Within HSE12s, Pb2Sn2TeS3 [P4/mmm] (remark: doubtful: it includes the strain energy of another functional's geometry) is found to have a ΔE_mix vs. P4/mmm PbSnS₂ and P4/mmm PbSnTe₂ of 75.05 meV atom⁻¹.